Simulation summary

Within r2SCAN (Psi4), the formation of H₃C–CHF–GeH₃ from CHF and H₃C–GeH₃ by insertion is found to have a ΔE‡ for insertion of 18.54 kJ/mol, an overall reaction energy of -351.48 kJ/mol and an attacker singlet/triplet gap of 11.75 kJ/mol.
Within ωB97M-V (Psi4, def2-TZVPD), the formation of H₃Si–BF–SiH₂SiH₃ from BF and H₃Si–SiH₂SiH₃ by insertion is found to have a ΔE‡ for insertion of 95.32 kJ/mol, an overall reaction energy of -140.88 kJ/mol and an attacker singlet/triplet gap of 359.10 kJ/mol.
the formation of H₃Si–AlCl–SnH₃ from AlCl and H₃Si–SnH₃ by insertion was studied in HSE06 (PySCF), where its ΔE‡ for insertion equals 69.57 kJ/mol, its overall reaction energy equals -83.37 kJ/mol and its attacker singlet/triplet gap equals 269.79 kJ/mol.
the formation of H₃Si–AlBr–SiH₃ from AlBr and H₃Si–SiH₃ by insertion was studied in CCSD(T) (PySCF, jul-cc-pV(D+d)Z), where its ΔE‡ for insertion equals 153.01 kJ/mol and its attacker singlet/triplet gap equals 275.50 kJ/mol.